First-principles data

According to r2SCAN meta-GGA, an In atom (bonded to 6 O; 3.53 Å from the defect) at an O vacancy holding one H (charge +1; as H on metal; the missing O was bonded to 2 In and 1 Ga; nearest metals Ga at 1.9 Å, In at 2.1 Å, In at 2.7 Å, In at 3.3 Å and In at 3.5 Å) in amorphous oxide of In and Ga in the atomic ratio 2:1 (remark: not checked against measurements; a learned potential made the glass; without the cell's charged background, about 0.2 eV higher per unit of positive charge; with the core hole its sign may differ) has an initial-state In 1s binding energy relative to the average for indium in the defect-free film of -0.30 eV and an initial-state indium 1s core-electron binding energy minus that of the same atom without the defect of 0.23 eV.